| Compound | Space group | Method | Remark | Relative energy vs. the Pm ordering with 62% heteroatomic pairs [meV per atom] |
|---|---|---|---|---|
| Al3SiCP2N | P1 | r2SCAN+D3(BJ) | doubtful: it includes the strain energy of another functional's geometry | 126.6 |
| SnGe3STeSe2 | Aem2 | r2SCAN | doubtful: it includes the strain energy of another functional's geometry | 12.42 |